Fe at the Σ19 symmetric tilt grain boundary of bcc Mo with boundary plane (116) and tilt axis [1-10], area per solute atom of 0.61 nm² by DFT-r2SCAN (remark: only its sign was checked against measurements) → Rice-Wang change in cleavage work per impurity atom (negative when embrittling), impurity left in place on cleavage 0.09 eV, change in work of separation per unit area (solute left in its as-cleaved position) 0.02 J/m²
deprotonation of [Mg(C4H4O6)(H2O)5] in water to give [Mg(C4H3O6)(H2O)4]⁻, H2O and H⁺, ligand, in any protonation state: L-tartrate by r2SCAN-D4/SMD//B3LYP-D4 with no outer waters and a literature proton hydration energy (remark: the same calculation in ωB97M-V/SMD missed its lab check; the method's mean absolute error on like measurements is 4.0 log units) → ionisation constant pKa at 25 °C 16.0
HfO2 (Pca21), Ta–H complex (Ta(Hf)–H(i)), charge -3, spin 1/2, about C1 symmetry, nucleus: Hf with 8 O at 2.03 to 2.61 Å, 3.65 Å from the atom with the most spin by DFT-HSE06 (remark: the electron may be partly the host's own) → spin-up minus spin-down electron count in the atom's Voronoi cell 0.005 electrons, Nd↑ − Nd↓ in the atom's PAW sphere 0.004 electrons
2H-MoS2 (P63/mmc), O–Se complex (O(S)–Se(S)), 2H, lattice fixed at experiment, q = 0, C1 by DFT-PBEsol → average O–Mo bond length over 3 bonds to the defect O 2.058 angstrom
Si–N bond-breaking reaction of Si(NH2)2(OH)-N(SiH3)2 (a cluster representing silicon nitride) with HF and HCl in water, 3 additional explicit water molecules, 1 M preassociated etchant, associative pathway by LC-ωPBE-D3(BJ)/SMD//B3LYP-D4 (remark: this method missed its lab check; the change with temperature is unreliable; probably overstates the barrier, as another protonated group would leave first; ωB97M-V's Si-N barriers are far below those from measured etch rates) → log10 of the Eyring rate constant per bond (s⁻¹) at 80 °C and 1 M preassociated etchant 4.6
otherwise clean GaAs(001)-β2(2×4) surface, reaction C(CH3)3* → H* + CH2C(CH3)2(g) (β-hydride elimination; the group's β H atom goes to the As atom that bore the alkyl) at the two atoms of one dimer (As-C(CH3)3 and bare As), top-layer dimer, 2.55 nm² cell by rev-vdW-DF2//r2SCAN+rVV10 (remark: not checked against measurements; other bonds change too; the surface rearranged as it relaxed) → reaction energy to the separated products 1.44 eV, ΔEr to the adsorbed product state, prior to desorption 1.17 eV, product desorption energy 0.27 eV
TaB2 (P6/mmm), W migration by the vacancy mechanism, on Ta's site, paired with a vacancy of Ta by HSE06 on r2SCAN geometries (remark: not checked against measurements; a hybrid on so coarse a k-mesh is unreliable in a metal; activation energies built on it missed their lab check) → activation energy for migration within the (001) plane 5.85 eV
shorted FeCAP made of (111)-oriented Pca21 Hf0.5Zr0.5O2 and Ru(0001) electrodes, 6 cation planes thick, ordered alloy, hcp Ru strained to fit the film, single domain, polarization counted from cubic fluorite, with Ga in place of all the outermost cations and 1/2 O removed for each outermost cation at its top interface by RPBE on r2SCAN+rVV10 geometries (remark: not checked against measurements; an interface reacted; such voltages were far off in lab checks, mostly with the wrong sign) → built-in potential at zero displacement field (top minus bottom electron barrier) 0.43 V
the reaction Al(CH3)2Cl* → Al(CH3)2* + Cl* on Al/Ni-terminated NiAl(110) precovered with 2.4 dmap per nm², 1.64 nm² cell, dmap: 1-dimethylamino-2-propoxide by harmonic transition-state theory on rev-vdW-DF2 (remark: this method missed its lab check on clean surfaces' barriers; the layer has a lower arrangement that the search missed; any barrier to entering the layer is left out; may be too fast, as any rise to the separated fragments isn't counted) → common logarithm of the reaction probability per surface collision from the gas phase at 300 °C, layer blocking not included -2.7
wurtzite ZnO (P63mc), Na on Zn's site next to Na on Zn's site, charge -1, spin 1/2, about Cs symmetry, nucleus: Zn with 4 O at 1.92 to 1.99 Å, 3.08 Å from the atom with the most spin by DD-PBE0 on HSE06 geometries (remark: the isotropic part lacks core polarization) → isotropic part of the zinc-67 hyperfine coupling -2.91 MHz, Zn-67 anisotropic HFCC A_dip (A∥ = A_iso + 2A_dip) -0.13 MHz
C (Fd-3m), Be–vacancy complex (Be(C)–v(C)), charge -1, spin 1/2, about Cs symmetry, nucleus: C with 4 C at 1.54 to 1.55 Å, 2.45 Å from the atom with the most spin by DFT-HSE06 → smallest-magnitude principal value of the ¹³C hyperfine tensor 22.4 MHz, middle principal component of the carbon-13 HFC tensor (ordered by magnitude) 22.8 MHz, ¹³C hyperfine tensor eigenvalue with the largest absolute value 34.5 MHz, core contribution to A_iso(¹³C) -3.76 MHz
Ca-substituted wurtzite ZnS (8.33% cation-site substitution), zero stress, one Zn44Ca4S48 special quasirandom structure (SQS) by DFT-HSE06 (remark: not checked against measurements) → longitudinal wave velocity along the c axis at constant electric displacement 5.45 km/s